Compound & Functional & Remark & Result \\
\hline
gold diffusion along the Σ11 (113)[1-10] symmetric tilt grain boundary in face-centered cubic copper & RPBE & the same calculation in r2SCAN missed its lab check & Q along [1-10] (formation + migration) 1.14 eV; Q along [33-2] (formation + migration) 1.57 eV; activation energy in the easiest direction minus the bulk value -0.43 eV; difference between grain-boundary and bulk activation energies plus segregation energy (lowest-barrier direction) -0.63 eV \\
Ta diffusion along the Σ7 (21-30)[0001] symmetric tilt grain boundary in hcp Ru & r²SCAN & this method missed its lab check & Q along [4-510] (formation + migration) 4.05 eV \\